Calculated properties

Compound	Case	Functional	Remark	Result
a-HfO₂ with an OH site density of 6.7 sites/nm²	reaction O-H* + HfCp(NMe2)3 → O-Hf(C5H5)(NMe2)2* + HNMe2 (HfCp(NMe2)3 = (cyclopentadienyl)tris(dimethylamido)hafnium) at a full inhibitor layer of butylphosphonic acid (bound by BuPO3H2 + OH* → PC4H10O3* + H2O; 3.3 per nm²), less one molecule per cell,, 10 Pa gas pressure, 1.19 nm² cell	transition-state theory on HSE06-D3(BJ)//r2SCAN+rVV10	not checked against measurements; from a constrained structure, not a true saddle; one patch of a glass that a learned potential made; with estimated vibrations	log10 of the site-normalised net rate (s⁻¹) at 150 °C, parallel reactions not considered 4.1; log10 of the site-normalised net rate (s⁻¹) at 250 °C, parallel reactions not considered 2.9; log10 of the site-normalised net rate (s⁻¹) at 350 °C, parallel reactions not considered 1.2
beta-Si₃N₄ (0001) with 6.0 OH and 6.0 NH groups per nm²	reaction Ru(tmm)(CO)3 → Ru(tmm)(CO)2* + CO (Ru(tmm)(CO)3 = tricarbonyl(trimethylenemethane)ruthenium) at a full inhibitor layer of (dimethylamino)trimethylsilane (bound by SiMe3(NMe2) + H* → SiC3H9* + C2H7N; 2.0 per nm²), less one molecule per cell,, 10 Pa gas pressure, 1.50 nm² cell	transition-state theory on ωB97M-V//r2SCAN+rVV10	not checked against measurements; an unconfirmed saddle; the slab has a lower form; with estimated vibrations	log10 of the site-normalised net rate (s⁻¹) at 150 °C, parallel reactions not considered -11.0; log10 of the site-normalised net rate (s⁻¹) at 250 °C, parallel reactions not considered -9.0; log10 of the site-normalised net rate (s⁻¹) at 350 °C, parallel reactions not considered -7.5
methylated amorphous SiO2 (a model of SiOCH), with 2.8 Si-CH3 and 1.4 OH per nm²	reaction O-H* + CoCp(CO)2 → O-Co(CO)2* + CpH (CoCp(CO)2 = dicarbonyl(cyclopentadienyl)cobalt) at a full inhibitor layer of bis(dimethylamino)dimethylsilane (bound by SiMe2(NMe2)2 + H* → SiC4H12N* + C2H7N; 0.7 per nm²), 1.45 nm² cell, gas at 10 Pa	transition-state theory on rev-vdW-DF2//r2SCAN+rVV10	not checked against measurements; one patch of a glass that a learned potential made; the slab may have a lower form; with estimated vibrations	log10 of the site-normalised net rate (s⁻¹) at 150 °C, parallel reactions not considered -20.1; log10 of the site-normalised net rate (s⁻¹) at 250 °C, parallel reactions not considered -15.7; log10 of the site-normalised net rate (s⁻¹) at 350 °C, parallel reactions not considered -13.0
amorphous Al2O3 with 7.2 OH per nm²	reaction [C2H3O2]* + AlMe2(OiPr) → Me* + [C2H3O2]AlMe(OiPr)* (AlMe2(OiPr) = isopropoxodimethylaluminium) at a full inhibitor layer of acetic acid (bound by AcOH + OH* → C2H3O2* + H2O; 5.4 per nm²), less one molecule per cell,, 1.11 nm² cell, gas at 10 Pa	transition-state theory on optB88-vdW//r2SCAN+rVV10	not checked against measurements; an unconfirmed saddle; one patch of a glass that a learned potential made; the product can fall back, so it assumes a further step that takes 1 s; the reference layer relaxed to a lower form; the slab has a lower form; with estimated vibrations	log10 of the site-normalised net rate (s⁻¹) at 150 °C, parallel reactions not considered -13.5; log10 of the site-normalised net rate (s⁻¹) at 250 °C, parallel reactions not considered -12.2; log10 of the site-normalised net rate (s⁻¹) at 350 °C, parallel reactions not considered -13.0
clean molybdenum (110) surface	reaction [C4H7O]* + HfCl4 → Cl* + [C4H7O]HfCl3* at a full inhibitor layer of butanal (bound by butanal → C4H7O* + ½ H2; 5.9 per nm²), less one molecule per cell,, 10 Pa gas pressure, 1.54 nm² cell	transition-state theory on optB88-vdW//r2SCAN+rVV10	not checked against measurements; an inhibitor lifts off the surface, over an unknown barrier; an unconfirmed saddle; includes a rearrangement of the surface; the product can fall back, so it assumes a further step that takes 1 s; the top may be a constrained point on the way into the layer; with estimated vibrations	log10 of the site-normalised net rate (s⁻¹) at 150 °C, parallel reactions not considered -8.3; log10 of the site-normalised net rate (s⁻¹) at 250 °C, parallel reactions not considered -9.2; log10 of the site-normalised net rate (s⁻¹) at 350 °C, parallel reactions not considered -9.9
bare W(110)	reaction Hf(NMe2)4 → C8H23HfN4* + H* (by C-H scission; Hf(NMe2)4 = tetrakis(dimethylamido)hafnium) at a full inhibitor layer of hexamethyldisilazane (bound by SiMe3(NHSiMe3) → Si2C6H18N* + ½ H2; 2.0 per nm²), less one molecule per cell,, 1.48 nm² cell, gas at 10 Pa	transition-state theory on rev-vdW-DF2//r2SCAN+rVV10	not checked against measurements; assumes that the H is carried off; other bonds change too; with estimated vibrations	log10 of the site-normalised net rate (s⁻¹) at 150 °C, parallel reactions not considered 3.7; log10 of the site-normalised net rate (s⁻¹) at 250 °C, parallel reactions not considered 1.9; log10 of the site-normalised net rate (s⁻¹) at 350 °C, parallel reactions not considered 0.5
bare Ru(0001)	reaction Ru(EtCp)2 → C14H17Ru* + H* (by C-H scission; Ru(EtCp)2 = bis(ethylcyclopentadienyl)ruthenium) at a full inhibitor layer of diethyl disulfide (bound by Et2S2 → 2 C2H5S*; 2.5 per nm²), less one molecule per cell,, 1.57 nm² cell, gas at 10 Pa	transition-state theory on optB88-vdW//r2SCAN+rVV10	not checked against measurements; assumes that the H is carried off; with estimated vibrations	log10 of the site-normalised net rate (s⁻¹) at 150 °C, parallel reactions not considered 4.2; log10 of the site-normalised net rate (s⁻¹) at 250 °C, parallel reactions not considered 4.1; log10 of the site-normalised net rate (s⁻¹) at 350 °C, parallel reactions not considered 4.1
wurtzite-structure (B4) CoO(0001) with 5.7 bridging OH per nm², standing in for the native oxide of cobalt	reaction MoCl5 → MoCl4* + Cl* at a full inhibitor layer of aniline (bound by aniline + OH* → C6H6N* + H2O; 3.6 per nm²), less one molecule per cell,, 10 Pa gas pressure, 1.40 nm² cell	transition-state theory on optB88-vdW//r2SCAN+rVV10	not checked against measurements; a higher saddle may lie on the way; a product has no bond to the surface, and might desorb; from a constrained structure, not a true saddle; its electronic state is in doubt; this method nearly closes the oxide's gap; with estimated vibrations	log10 of the site-normalised net rate (s⁻¹) at 250 °C, parallel reactions not considered 4.1; log10 of the site-normalised net rate (s⁻¹) at 400 °C, parallel reactions not considered 4.1; log10 of the site-normalised net rate (s⁻¹) at 550 °C, parallel reactions not considered 4.0
Cu2O(100) with 5.6 bridging OH per nm² (a model of copper's native oxide)	reaction [C6H6N]* + HfCl4 → Cl* + [C6H6N]HfCl3 at a full inhibitor layer of aniline (bound by aniline + OH* → C6H6N* + H2O; 4.2 per nm²), less one molecule per cell,, 1.43 nm² cell, gas at 10 Pa	transition-state theory on optB88-vdW//r2SCAN+rVV10	not checked against measurements; a surface atom is drawn up, over an unknown barrier; from a constrained structure, not a true saddle; the products lie above the transition state; with estimated vibrations	log10 of the site-normalised net rate (s⁻¹) at 150 °C, parallel reactions not considered -2.3; log10 of the site-normalised net rate (s⁻¹) at 250 °C, parallel reactions not considered 0.5; log10 of the site-normalised net rate (s⁻¹) at 350 °C, parallel reactions not considered 0.9
clean copper (111) surface	reaction HfCp(NMe2)3 → C11H22HfN3* + H* (by C-H scission; HfCp(NMe2)3 = (cyclopentadienyl)tris(dimethylamido)hafnium) at a full inhibitor layer of butanethiol (bound by BuSH → C4H9S* + ½ H2; 6.1 per nm²), 10 Pa gas pressure, 1.48 nm² cell	transition-state theory on r2SCAN+rVV10	not checked against measurements; a surface atom is drawn up, over an unknown barrier; from a constrained structure, not a true saddle; the final products' energy is unknown; with estimated vibrations	log10 of the site-normalised net rate (s⁻¹) at 150 °C, parallel reactions not considered -49.5; log10 of the site-normalised net rate (s⁻¹) at 250 °C, parallel reactions not considered -40.6; log10 of the site-normalised net rate (s⁻¹) at 350 °C, parallel reactions not considered -34.5
native oxide of molybdenum, modeled as amorphous MoO₃ with 4.1 OH per nm²	reaction O-H* + Ru(C6H6)(chd) → O-Ru(C6H6)(chd·H)* (Ru(C6H6)(chd) = (benzene)(1,3-cyclohexadiene)ruthenium), 10 Pa gas pressure, 1.46 nm² cell	transition-state theory on r2SCAN+rVV10	this method missed its lab check on sticking probabilities; a lower path may exist; from a constrained structure, not a true saddle; its electronic state is in doubt; one patch of a glass that a learned potential made; the product can fall back, so it assumes a further step that takes 1 s; with estimated vibrations	log10 of the site-normalised net rate (s⁻¹) at 150 °C, parallel reactions not considered -6.5; log10 of the site-normalised net rate (s⁻¹) at 250 °C, parallel reactions not considered -2.9; log10 of the site-normalised net rate (s⁻¹) at 350 °C, parallel reactions not considered -2.0; log10 of the site-normalised net rate (s⁻¹) at 450 °C, parallel reactions not considered -3.7
monoclinic ZrO₂(1̄11), hydroxylated (4.5 bridging OH per nm²)	reaction Ru(PhEt)(Et-chd) → Ru(PhEt)* + Et-chd (Ru(PhEt)(Et-chd) = (1-ethyl-1,4-cyclohexadiene)(ethylbenzene)ruthenium), 10 Pa gas pressure, 1.33 nm² cell	transition-state theory on optB88-vdW//r2SCAN+rVV10	r2SCAN+rVV10 missed its lab check on sticking probabilities; a lower path may exist; a structure isn't fully relaxed; with estimated vibrations	log10 of the site-normalised net rate (s⁻¹) at 150 °C, parallel reactions not considered -14.1; log10 of the site-normalised net rate (s⁻¹) at 250 °C, parallel reactions not considered -11.7; log10 of the site-normalised net rate (s⁻¹) at 350 °C, parallel reactions not considered -10.0; log10 of the site-normalised net rate (s⁻¹) at 450 °C, parallel reactions not considered -8.8
a-TiO₂ with an OH site density of 4.1 sites/nm²	reaction C6H11O* + H* → C6H12O at a full inhibitor layer of 3-hexyne (bound by hexyne + H* → C6H11*; 2.7 per nm²), 1.46 nm² supercell	transition-state theory on rev-vdW-DF2//r2SCAN+rVV10	r2SCAN+rVV10 missed its lab check on layers' densities and losses; one patch of a glass that a learned potential made; the loss may only thin the layer	log10 of the site-normalised net rate (s⁻¹) at 150 °C, parallel reactions not considered -3.0; log10 of the site-normalised net rate (s⁻¹) at 250 °C, parallel reactions not considered 1.3; log10 of the site-normalised net rate (s⁻¹) at 350 °C, parallel reactions not considered 4.1; log10 of the site-normalised net rate (s⁻¹) at 450 °C, parallel reactions not considered 6.2
clean TiN (100) facet	reaction [C6H5N]H* + Hf(NMe2)4 → [C6H5N]Hf(NMe2)3* + HNMe2 (Hf(NMe2)4 = tetrakis(dimethylamido)hafnium) at a full inhibitor layer of aniline (bound by aniline → C6H6N* + ½ H2; 4.5 per nm²), less one molecule per cell,, 10 Pa gas pressure, 1.78 nm² cell	transition-state theory on rev-vdW-DF2//r2SCAN+rVV10	not checked against measurements; from a constrained structure, not a true saddle; with estimated vibrations	log10 of the site-normalised net rate (s⁻¹) at 150 °C, parallel reactions not considered -19.8; log10 of the site-normalised net rate (s⁻¹) at 250 °C, parallel reactions not considered -17.1; log10 of the site-normalised net rate (s⁻¹) at 350 °C, parallel reactions not considered -15.5